Calculated properties

We ran DFT (PBEsol) on Fe3CaO4 in Pm-3m (FM configuration) and found that its net moment is 1.50 μB per atom.

When AlZnMg2 in P4mm is calculated with r2SCAN+D4 (remark: doubtful: it includes the strain energy of another functional's geometry), the energy relative to the P63/mmc structure is -18.67 meV/atom.

When NbCo4Al in F-43m is calculated with MS-PBEl, the volume is 11.9 Å³ per atom.

We ran DFT (r2SCAN) on ScHgCsF6 in P312 and found that its energy of formation is -3.09 eV per atom.

When α-N in Pa-3 is calculated with vdW-DF, the energy relative to the P63/mmc structure is -7.97 meV/atom.

We ran DFT (PBEsol) on Ba2CoPO6 in Fm-3m (on the lattice of Sr2CoPO6) and found that its net moment is 0.40 μB per atom.

When Mg2Ti2Ir2InAl in P-4m2 (-0.5% biaxial strain in the (001) plane) is calculated with DFT (r2SCAN), the calculated smallest direct gap is 1.104 eV.

When GaTi2C MAX phase in P63/mmc (under uniaxial strain of -1.2% in the [0001] direction) is calculated with DFT (PBEsol), the calculated band gap is 0.00 eV.

We ran DFT (r2SCAN) on Pb3Cd3LaCe in P-4m2 ((100) biaxial strain, ε = +2.4%) (remark: doubtful) and found that its density of states within about 0.2 eV of the Fermi level is 1.102 states/eV per atom.

We ran DD-r2SCANH on La2CaSiO6 in R-3 and found that its calculated band gap is 6.98 eV.

When Mo3WSe8 in P-6m2 ((0001) biaxial strain, ε = -1%) is calculated with MGGAC, the hole mass (harmonic mean over directions) is 1.134 m_e.

We ran DFT (PBEsol) on GaAlP2 in P3m1 and found that its volume is 20.3 Å³ per atom.